DFT results

We ran HSE06 on H in an interstitial position (Hᵢ) in zinc blende indium monophosphide (charge 0, spin 1/2, about C3v symmetry, nucleus: In with 4 P at 2.54 to 2.57 Å and 1 H at 2.77 Å, 4.22 Å from the atom with the most spin, mean of 3 alike) (remark: this charge is never the stable one; the isotropic part lacks core polarization) and found that its smallest-magnitude principal component of the indium-115 hyperfine interaction is 188 MHz, its A(¹¹⁵In) principal value (second largest in magnitude) is 188 MHz and its ¹¹⁵In HFC tensor principal value of greatest magnitude is 205 MHz. When a Br-for-O substitution (BrO) in cubic indium sesquioxide (charge +2, spin 1/2, about C1 symmetry, nucleus: In with 5 O at 2.06 to 2.22 Å and 1 Br at 2.97 Å, 5.12 Å from the atom with the most spin) is calculated with HSE06 (remark: the isotropic part lacks core polarization), the smallest-magnitude principal component of the indium-115 hyperfine interaction is -41.1 MHz, the A(¹¹⁵In) principal value (second largest in magnitude) is -47.5 MHz and the ¹¹⁵In HFC tensor principal value of greatest magnitude is -48.0 MHz.